Calculated properties

Task: estimate the MACE-MPA-0 (machine-learned potential) result for Ta2Mo3 (P4/mmm) (remark: without LO-TO splitting).
Answer: top optical phonon 239 cm-1

Task: estimate the DFT (PBEsol) result for the (100) surface of CsCaMnCl6 (C2) (3.5 Å film).
Answer: electron affinity 5.44 eV

Q: What does MACE-MPA-0+D3(BJ) (machine-learned potential) give for a neutral P vacancy (site 2 of 5) in Al8P7As (Amm2) (32-atom cell, from the pure elements)?
A: The defect formation energy is 3.55 eV.

Q: What does DFT (r2SCAN) give for IrCuAl2 (Fm-3m)?
A: The density of states within about 0.4 eV of the Fermi level is 0.359 states/eV per atom.

Task: estimate the PBEsol+DMFT result for FeCoNi4S8 (#119).
Answer: largest lasting moment of a d shell in the paramagnet 0.424 μB and largest instantaneous moment of a d shell 1.905 μB

Q: What does DFT (r2SCAN) give for a (10-10) slab of Sc3MnAl3Si2 (#189) (17.1 Å film) (remark: not the ground state)?
A: The surface energy is 1.53 J/m2.

Q: What does MACE-MPA-0 (machine-learned potential) give for Si2CGe (#12)?
A: The volume is 16.0 Å³/atom.

Q: What does DFT (PBEsol) give for the point defect Hg_Ag in trigonal silver fulminate (AgNCO) (1 in 6)?
A: The calculated widest gap near the Fermi level is 1.988 eV and the calculated gap between filled and empty levels is 0.000 eV.

Q: What does hybrid DFT (HSE06) give for the point defect P_S (site 2 of 2) in ZnIn2S2Se2 (#1) (1 in 10) (remark: doubtful: it includes the strain energy of another functional's geometry)?
A: The substitution energy is 2.08 eV.

Task: estimate the DFT (PBEsol) result for a (1 1 0) slab of MoNiB2 (#11) (11.6 Å film).
Answer: density of states within about 0.2 eV of the Fermi level 0.443 states/eV per atom

Task: estimate the r2SCAN+rVV10 result for the (11-20) surface of LaPtSbO6 (P312) (5.3 Å film) (remark: doubtful: it includes the strain energy of another functional's geometry).
Answer: surface energy 1.61 J/m2

Q: What does DFT (PBEsol) give for the point defect V_Co^{0} in MgZrCo (#63) (36-atom cell)?
A: The mean outward shift of the defect site's first shell of neighbours is -0.037 Å and the largest shift of a host atom is 0.140 Å.

Task: estimate the DFT (LDA) result for a neutral Po vacancy in K2Po (Fm-3m) (24-atom cell, Po-rich) (remark: doubtful: it includes the strain energy of another functional's geometry).
Answer: defect formation energy 3.97 eV

Q: What does DFT (r2SCAN) give for Bi substituting for Sb in CsNaSb (I4/mmm) (1 in 10)?
A: The substitution energy is 0.20 eV.

Task: estimate the hybrid DFT (HSE06) result for the point defect Ge_Al in MoRu3Al2 (#123) (1 in 8).
Answer: density of states within about 0.4 eV of the Fermi level 0.363 states/eV per atom

Task: estimate the hybrid DFT (HSE06) result for Cs5AuAs2 (#166).
Answer: energy of formation -0.43 eV/atom

Q: What does DFT (PBEsol) give for the point defect Mn_Sn (next to 1 Ge and 3 Sn) in Sn5Ge7 (#143) (1 in 15)?
A: The density of states within about 0.4 eV of the Fermi level is 0.185 states/eV per atom, the spin polarisation near the Fermi level is 12.75 %, the net spin moment of the cell is 3.913 μB and the largest spin moment on one atom is 3.521 μB.

Task: estimate the AM05 result for the point defect Ga_Ni in delta-Al3Ni2 (1 in 12) (remark: doubtful: it includes the strain energy of another functional's geometry).
Answer: substitution energy 1.43 eV

Task: estimate the hybrid DFT (HSE06) result for a (11-20) slab of Cd2HgSSe2 (#156) (8.5 Å film).
Answer: calculated smallest direct gap 1.938 eV

Q: What does DFT (PBEsol) give for the (11-20) surface of TaNbInC (P-6m2) (6.3 Å film)?
A: The density of states within about 0.2 eV of the Fermi level is 0.590 states/eV per atom.

Q: What does DFT (PBEsol) give for the point defect Te_Cl in K2OsO2Cl4 (#139) (1 in 16)?
A: The net spin moment of the cell is 1 μB and the largest spin moment on one atom is 0.345 μB.

Task: estimate the WC result for a (1 1 0) slab of chalcopyrite ZnGeN2 (8.0 Å film).
Answer: calculated smallest direct gap 1.434 eV
Measurements on bulk ZnGeN2 (Pna21) find a band gap of 3.2 eV.

Q: What does AM05 give for RuRhPt2Al4 (#99) (remark: doubtful: it includes the strain energy of another functional's geometry)?
A: The energy of formation is -0.91 eV/atom.

Q: What does DFT (LDA) give for the point defect Pb_Se^{0} (site 2 of 2) in ordered PbS0.25Se0.75 (#44) (32-atom cell)?
A: The calculated gap between filled and empty levels is 0.000 eV.

Task: estimate the MS1 result for the point defect Au_Zn (site 2 of 3) in Cd3Zn3Se5Te (#156) (1 in 12) (remark: doubtful: the moment doesn't fit the electron count, so bands are partly filled on this k-mesh).
Answer: net spin moment of the cell 0.552 μB and largest spin moment on one atom 0.093 μB

Q: What does DFT (r2SCAN) give for NbAs2 (C2/m)?
A: The shortest distance between two atoms is 2.448 Å.

Task: estimate the DFT (PBEsol) result for the (100) surface of Ni3Sb (I4/mmm) (5.5 Å film).
Answer: work function 4.68 eV

Task: estimate the hybrid DFT (HSE06) result for LaPdIn4 (P21/m).
Answer: density of states within about 0.4 eV of the Fermi level 0.294 states/eV per atom

Q: What does HISS give for Ni7Zn3 (C2/m) (remark: doubtful: the run may have ended in a false, metastable or unconverged electronic or spin state)?
A: The density of states within about 0.2 eV of the Fermi level is 0.236 states/eV per atom, the spin polarisation near the Fermi level is -20.93 % and the largest spin moment on one atom is 0.981 μB.

Task: estimate the hybrid DFT (HSE06) result for a (10-10) surface slab of ScZr2Zn6 (about 13 Å thick ({11-20} on the underlying hexagonal axes), with In for the outermost Zn).
Answer: work function 4.47 eV

Q: What does DFT (r2SCAN) give for BaIrSbO6 (P312)?
A: The calculated band gap is 0.34 eV.

Q: What does DFT (r2SCAN) give for the point defect Mg_Ag^{0} in Mg2Au2Ag (#127) (30-atom cell)?
A: The density of states within about 0.4 eV of the Fermi level is 0.280 states/eV per atom.